- *Al(CH3)3Cl → *Al(CH3)2Cl + *CH3 on the Al-terminated (100) facet of NiAl: harmonic transition-state theory on rev-vdW-DF2 (remark: this method missed its lab check on barriers) log10(k_rev/s⁻¹) at 300 °C, per site at unit coverages 3.0
- reaction Co(iPr-amd)2* + H* → Co(iPr-amd)* + HiPr-amd* on Co(0001), HiPr-amd: N,N'-diisopropylacetamidine, iPr-amd: N,N'-diisopropylacetamidinate: harmonic transition-state theory on RPBE//rev-vdW-DF2 (remark: DFT didn't follow the whole path) log10(k_rev/s⁻¹) at 300 °C, per site at unit coverages 7.8
- reaction H2* → 2 H* on Al-terminated Al3Ta(110) precovered with 10.0 C per nm², lateral cell area: 1.4 nm²: harmonic transition-state theory on optB88-vdW//rev-vdW-DF2 (remark: the same calculation in rev-vdW-DF2 missed its lab check on clean surfaces' barriers; the surface itself rearranges; the layer rearranges into a lower form than its reference; counts from the reactant's rearranged layer; may include a further rebuilding of the surface; the products may have a lower form, or attract; a lower path may have been missed) log10(k_rev/s⁻¹) at 300 °C, per site at unit coverages 3.4
- reaction CH3C* → CH3* + C* on Al/Cu-terminated θ-CuAl2(101): harmonic transition-state theory on optB88-vdW//rev-vdW-DF2 (remark: the same calculation in rev-vdW-DF2 missed its lab check on barriers; the surface itself rearranges; a lower minimum than the products' lies just after the saddle) log10(k_rev/s⁻¹) at 300 °C, per site at unit coverages -0.6